Computed values

According to HSE06 ΔSCF on r²SCAN+rVV10 geometries, a surface Zn atom (bonded to 3 O, and to O of the adsorbate; 1.6 Å below the adsorbate-free surface's top heavy atom) beside intact adsorbed Si(OEt)4 on InGaZnO4 (amorphous, bare surface) (at a coverage of 0.86/nm²) (remark: its lab check passed, but had no case like this; one small patch, and a learned potential made the glass; its calibration, in a metal, may not carry over; at best metastable, as a reacted form is lower) has a binding energy Eb of the zinc 2p3/2 level with respect to the vacuum level of the surface without adsorbates (calibrated to one measured line) of 1027.48 eV.

At the HSE06 ΔSCF on r²SCAN+rVV10 geometries level, a surface Zn atom (bonded to 3 O, and to O of the adsorbate; 1.3 Å below the adsorbate-free surface's top heavy atom) beside intact adsorbed MeOH on (0001) face of wurtzite-structure ZnO after hydroxylation, carrying 5.6 OH bridges per nm² (at a coverage of 0.92/nm²) (remark: the slab has an unscreened polarization field; the slab's own field lowers the top's lines by roughly 0.2 eV against the substrate's; its calibration, in a metal, may not carry over; a bond of the surface opens) shows a binding energy Eb of the zinc 2p3/2 level with respect to the vacuum level of the surface without adsorbates (calibrated to one measured line) of 1024.73 eV.

At the RPBE ΔSCF on r²SCAN+rVV10 geometries level, a Zn atom (in CH3Zn; bonded to C, and to 2 Si and 2 Ni of the surface) of reacted ZnMe2 (split into CH3Zn (on Ni and Si) and CH3 (on Si)) on clean NiSi(010) (Pnma setting, b the shortest axis) (at a coverage of 0.89/nm²) (remark: its lab check passed, but had no case like this; the thin slab distorts; the surface is metastable, as it has a lower form; its calibration, in a metal, may not carry over; other products may be lower) shows a Zn 2p3/2 binding energy (referenced to the Fermi level, calibrated to one measured line) of 1021.26 eV.

According to PBEsol ΔSCF on HSE06 geometries, the mean line of the regular Zn atoms inside the amorphous In3GaZn2O8 in a stack of a-Al2O3-coated a-In3GaZn2O8 (remark: one small model of the interface) has a Zn 2p3/2 core-level binding energy referenced to the a-In3GaZn2O8 VBM (calibrated against one experimental line) of 1019.92 eV.

According to r²SCAN ΔSCF on r²SCAN+rVV10 geometries, a Zn atom (in C2H5Zn; bonded to C, and to 3 Al of the surface) of reacted ZnEt2 (split into C2H5Zn (on Al) and C2H5 (on Al)) on clean Al(111) (at a coverage of 0.91/nm²) (remark: its lab check passed, but had no case like this; its calibration, in a metal, may not carry over; other products may be lower) has a Zn 2p3/2 binding energy (referenced to the Fermi level, calibrated to one measured line) of 1021.39 eV.

At the r²SCAN ΔSCF on HSE06 geometries level, the mean line of the regular Zn atoms inside the amorphous InGa3Zn2O8 in a stack of a-Al2O3-coated a-InGa3Zn2O8 (remark: one small model of the interface) shows a Zn 2p3/2 core-level binding energy referenced to the a-InGa3Zn2O8 VBM (calibrated against one experimental line) of 1019.85 eV.

According to PBEsol ΔSCF on r²SCAN+rVV10 geometries, a Zn atom (in C2H5Zn; bonded to C, and to 3 Ir of the surface) of reacted ZnEt2 (split into C2H5Zn (on Ir) and C2H5 (on Ir)) on clean Ir(111) (at a coverage of 0.98/nm²) (remark: its lab check passed, but had no case like this; its calibration, in a metal, may not carry over; other products may be lower) has a Zn 2p3/2 binding energy (referenced to the Fermi level, calibrated to one measured line) of 1020.77 eV.

According to r²SCAN ΔSCF on r²SCAN+rVV10 geometries, a Zn atom (in C6H18HfN3OZn; bonded to O and N, and to 2 O of the surface) of the adsorbed product of the step Zn-O-H* + Hf(NMe2)4 → Zn-O-Hf(NMe2)3* + HNMe2 (earlier: ZnMe2 binds at O-H and loses Me as CH4, then H2O replaces the grafted group's Me with OH, releasing CH4) on low-cristobalite SiO2 (101) facet terminated by single silanols at 4.9/nm² (at a coverage of 0.61/nm²) (remark: its lab check passed, but had no case like this; its calibration, in a metal, may not carry over; the product may have lower forms) has a binding energy Eb of the zinc 2p3/2 level with respect to the vacuum level of the surface without adsorbates (calibrated to one measured line) of 1027.43 eV.

According to HSE06 ΔSCF on r²SCAN+rVV10 geometries, a Zn atom (bonded to 2 C, and to O of the surface) of intact adsorbed ZnMe2 on surface-hydroxylated (0001) α-Al2O3 (areal density of bridging OH = 15.3 nm⁻²) (at a coverage of 0.73/nm²) (remark: its lab check passed, but had no case like this; its calibration, in a metal, may not carry over) has a binding energy Eb of the zinc 2p3/2 level with respect to the vacuum level of the surface without adsorbates (calibrated to one measured line) of 1026.24 eV.

At the r²SCAN ΔSCF on r²SCAN+rVV10 geometries level, a Zn atom (bonded to 2 C, and to 2 Ru of the surface) of intact adsorbed ZnMe2 on bare RuAl(110) (coverage 1.00 per nm²) (remark: its lab check passed, but had no case like this; its calibration, in a metal, may not carry over; at best metastable, as a reacted form is lower) shows a Zn 2p3/2 binding energy (referenced to the Fermi level, calibrated to one measured line) of 1021.23 eV.